{"compound": "CaMg₂Sn₂", "space_group": "I4/mmm, No. 139", "method": "r2SCAN meta-GGA", "remark": "metallic, and in good metals electrons carry most of the heat", "bulk over shear modulus": 4.71, "longitudinal sound speed [km/s]": 3.74, "transverse sound speed [km/s]": 1.52, "mean sound speed [km/s]": 1.72, "Debye temperature [K]": 171, "minimum lattice thermal conductivity [W/(m K)]": 0.42}